Calculated properties

Crystal & Symmetry & System & Method & Remark & Result \\
\hline
Pd-V compound PdV & Pm-3m, no. 221 & - & r2SCAN+rVV10 & doubtful & mean carrier speed at the Fermi energy 3.515 10⁵ m/s; electron spin polarization in an energy window around E$_F$ 43.39 % \\
Pd-Zn compound Pd$_3$Zn & Pm-3m, no. 221 & - & r²SCAN & - & mean carrier speed at the Fermi energy 3.717 10⁵ m/s \\
Mo-Ag compound MoAg$_3$ & Pmmm, no. 47 & - & HSE & doubtful & mean carrier speed at the Fermi energy 5.417 10⁵ m/s \\
Mg-Pd-Ni compound Mg$_2$PdNi & P4/mmm, no. 123 & - & GGA-PBEsol & doubtful & mean carrier speed at the Fermi energy 6.224 10⁵ m/s \\
La-Ca-Al compound La$_2$CaAl & P4mm, no. 99 & - & GGA-PBEsol & - & mean carrier speed at the Fermi energy 2.726 10⁵ m/s; G$_{VRH}$ 17.33 GPa; Young's modulus E in the Hill approximation 43.39 GPa; second-order elastic constant C$_{11}$ 55.33 GPa; second-order elastic constant C$_{12}$ 11.01 GPa; second-order elastic constant C$_{13}$ 25.13 GPa \\
Ti-Mo-Ni compound Ti$_2$MoNi & P4/mmm, no. 123 & - & HSE03+SOC & doubtful & mean carrier speed at the Fermi energy 3.606 10⁵ m/s \\
MgCd & P4/mmm & on the lattice of PdCd & HSE & doubtful & mean carrier speed at the Fermi energy 13.39 10⁵ m/s \\
Ir-Pt compound IrPt$_3$ & P4/mmm, no. 123 & - & r²SCAN & - & mean carrier speed at the Fermi energy 3.477 10⁵ m/s; G$_{VRH}$ 85.17 GPa; Young's modulus E in the Hill approximation 233.0 GPa; second-order elastic constant C$_{11}$ 394.5 GPa; second-order elastic constant C$_{12}$ 236.4 GPa; second-order elastic constant C$_{13}$ 252.2 GPa \\
Ti-Pt-Au-Li compound TiPtAuLi & I-4m2, no. 119 & in the TiPtAuCu lattice & AM05 & - & mean carrier speed at the Fermi energy 2.099 10⁵ m/s \\
Ta-Al compound TaAl & Cmcm, no. 63 & - & r²SCAN & doubtful & mean carrier speed at the Fermi energy 5.184 10⁵ m/s \\
Hg2Zn & P-3m1 & - & mTASK & doubtful & mean carrier speed at the Fermi energy 13.33 10⁵ m/s \\
Ba-Ir-Cu compound Ba$_2$IrCu & R3m, no. 160 & - & HSE & doubtful & mean carrier speed at the Fermi energy 3.162 10⁵ m/s \\
AuCu I & - & uniaxially strained by -0.8% along [001] & r²SCAN & doubtful & mean carrier speed at the Fermi energy 9.876 10⁵ m/s \\
ordered AgSi$_{0.5}$Sn$_{0.5}$ & P4/mmm, no. 123 & in the Ag$_2$GaSn lattice & GGA-PBEsol & doubtful & mean carrier speed at the Fermi energy 10.16 10⁵ m/s \\
NbPdGe & P-6m2 & - & GGA-PBEsol & doubtful & mean carrier speed at the Fermi energy 3.247 10⁵ m/s \\
Y-Ni-Mg compound Y$_2$NiMg & P4/mmm, no. 123 & - & r²SCAN & doubtful & mean carrier speed at the Fermi energy 4.173 10⁵ m/s \\
CuAg2Pd & I4/mmm & - & optB88-vdW & doubtful & mean carrier speed at the Fermi energy 9.899 10⁵ m/s \\
CuSe & Pmmn & - & HSE06+D3(BJ) & doubtful & mean carrier speed at the Fermi energy 6.111 10⁵ m/s \\
Sr-Mg-Au compound SrMgAu$_2$ & P4/mmm, no. 123 & - & r2SCAN+SOC & doubtful & mean carrier speed at the Fermi energy 6.678 10⁵ m/s \\
Sr-Zr-Pd compound SrZrPd$_2$ & P4/mmm, no. 123 & (001) in-plane biaxial strain of -1.5%, no out-of-plane cell relaxation & MN12-SX & doubtful & mean carrier speed at the Fermi energy 5.114 10⁵ m/s \\
Sc2TeS & R3m & +2% biaxial strain in the (11-20) plane & HSE & - & mean carrier speed at the Fermi energy 3.215 10⁵ m/s; strain energy E$_s$ 9.494 meV per atom; average in-plane stress (σ$_{xx}$ + σ$_{yy}$)/2 (tensile > 0) 3.554 GPa \\
Au-Sn-In compound AuSn$_2$In & I4/mmm, no. 139 & - & GGA-PBEsol & doubtful & mean carrier speed at the Fermi energy 11.03 10⁵ m/s \\
Ir-Zn-Ga compound Ir$_2$ZnGa & P4/mmm, no. 123 & - & optB86b-vdW & doubtful & mean carrier speed at the Fermi energy 9.864 10⁵ m/s \\
zirconium indium silicide (ZrInSi$_2$) & P4/mmm, no. 123 & in the ZrInAl$_2$ lattice & GGA-PBEsol & doubtful & mean carrier speed at the Fermi energy 6.226 10⁵ m/s \\
Pt-Cu compound PtCu$_3$ & Pm-3m, no. 221 & biaxially strained by +1.2% in the (001) plane & MS2 & doubtful & mean carrier speed at the Fermi energy 5.427 10⁵ m/s \\
Ba-Co-Ga compound Ba$_2$CoGa & R3m, no. 160 & - & r²SCAN & doubtful & mean carrier speed at the Fermi energy 1.936 10⁵ m/s \\
Zr3Zn & Pmmm & - & HISS & doubtful & mean carrier speed at the Fermi energy 3.087 10⁵ m/s \\
NiAs-type TiS & - & biaxially strained by -2.4% in the (10-10) plane & r²SCAN & - & mean carrier speed at the Fermi energy 2.941 10⁵ m/s; strain energy E$_s$ 13.87 meV per atom; average in-plane stress (σ$_{xx}$ + σ$_{yy}$)/2 (tensile > 0) -6.675 GPa \\
Au-Sn compound AuSn & I4/mmm, no. 139 & - & vdW-DF3-opt2 & doubtful & mean carrier speed at the Fermi energy 11.11 10⁵ m/s \\
Hf-Ti-Ga compound HfTi$_2$Ga & P4/mmm, no. 123 & - & TM & doubtful & mean carrier speed at the Fermi energy 2.160 10⁵ m/s \\
Hf-Cu-Ir compound Hf$_2$CuIr & Fm-3m, no. 225 & - & r2SCAN+rVV10 & doubtful & mean carrier speed at the Fermi energy 4.124 10⁵ m/s \\
Mg-Pt-In compound MgPt$_2$In & P4/mmm, no. 123 & - & HSE & doubtful & mean carrier speed at the Fermi energy 10.70 10⁵ m/s \\